Computed values

[HSE] interstitial H near the interface of SiO2 on Si(110), 0.0 Å into the Si from interface 2, bonded to 1 O at charge +1, bonded to 1 Si at charge -1 (remark: one site in one model; one charge is only metastable; its depth differs with its charge; this method missed its lab check): transition level above valence band of Si (+1/0) = 1.14 eV, transition level below conduction band of Si (+1/0) = -0.02 eV, transition level above valence band of amorphous SiO2 (+1/0) = 4.74 eV, transition level below conduction band of amorphous SiO2 (+1/0) = 2.73 eV
[r²SCAN] interstitial hydrogen near the interface between Si4O5N2 and Si(001), depth 0.1 Å in Si (interface 1), bonded to 1 N in charge state +1 and to 1 Si in charge state -1 (remark: one site in one model; a metastable level in HSE06; the same calculation in HSE06 missed its lab check): transition level above valence band of Si (0/-1) = 0.36 eV
[HSE] vacant O site near the interface of the HfO2/SiO2 stack on the (001) face of Si, Hf-coordinated site (CN = 3) in a-HfO2, d = 1.1 Å from interface 2, the first SiO2/HfO2 junction (remark: one site in one model; a metastable level; not converged with the cell's size; a lower structure may be missing; this method missed its lab check): transition level above valence band of Si (+2/+1) = 1.02 eV, transition level below conduction band of Si (+2/+1) = 0.10 eV, transition level above valence band of amorphous SiO2 (+2/+1) = 4.53 eV, transition level below conduction band of amorphous SiO2 (+2/+1) = 2.94 eV, transition level above valence band of amorphous HfO2 (+2/+1) = 4.22 eV, transition level below conduction band of amorphous HfO2 (+2/+1) = 1.34 eV
[r²SCAN] interstitial hydrogen near the interface between HfO2 and Si(001), 7.9 Å into the Si from interface 2, the lower (001) face of Si against HfO2, bonded to 2 Si at charge +1, bonded to 1 Si at charge -1 (remark: one site in one model; its depth differs with its charge; the same calculation in HSE06 missed its lab check): transition level above valence band of Si (+1/-1) = 0.57 eV
[TASK] interstitial hydrogen near the interface between Si3N4 and Si(001), depth of 1.5 Å in amorphous Si3N4 from interface 1, 1 N neighbor(s) in charge state +1, 1 Si neighbor(s) in charge state -1 (remark: one site in one model; the same calculation in HSE06 missed its lab check): transition level above valence band of Si (+1/-1) = 0.54 eV